First-principles data

formula; system; method; remark; result
Ca-doped polar orthorhombic Hf0.5Zr0.5O2 (Pca2₁) with Ca on 3.12% of cation sites and charge-compensating vacancies on 1.56% of O sites; stress-free, one quasi-random Zr16Hf15CaO63 cell, uniform polarization reversal through the tetragonal structure; HSE06 on r2SCAN+rVV10 geometries; -; computed bandgap energy (at the transition state) 5.49 eV
wurtzite Al0.75Sc0.25N with substitutional Hf (4.17% of cations) and substitutional C (4.17% of anions); stress-free, one quasi-random Al34Sc12Hf2C2N46 cell; DFT (LDA); the same calculation in HSE06 missed its lab check; computed bandgap energy (counting any defect levels) 2.62 eV
Al–Ce co-doped polar o-phase HfO2 (Pca2_1) with Al on 6.25% and Ce on 3.12% of cation sites, compensated by vacancies on 1.56% of O sites; stress-free, one quasi-random Hf29Al2CeO63 cell, uniform polarization reversal with the polar and spacer layers swapping roles; HSE06 on r2SCAN+rVV10 geometries; another path to the same state is lower; computed bandgap energy (at the transition state) 3.58 eV
monoclinic (P21/c) HfO2 with uncompensated vacancies on 3.12% of the O sites; clamped to the polar phase's (001) plane at -2% biaxial strain, in its own lowest orientation, Hf32O62 cell; HSE06 on r2SCAN+rVV10 geometries; not checked against measurements; computed bandgap energy (counting any defect levels) 1.96 eV